Computed values

With RPBE, we obtain for Ru at the Σ11 (113)[1-10] symmetric tilt grain boundary in fcc Cu (one solute atom per 0.85 nm²) (remark: the same calculation in r2SCAN missed its lab check) a segregation energy from a substitutional site in bulk Cu (negative if bound) (most stable site) of 0.03 eV.